Simulation summary

## tungsten titanium oxide WTiO$_{4}$ (Cmmm)
PBE results
bulk modulus: 238 GPa

## intermetallic Ti$_{2}$CoCu (Pm)
PET-OMat-S (machine-learned potential) results
bulk modulus: 141 GPa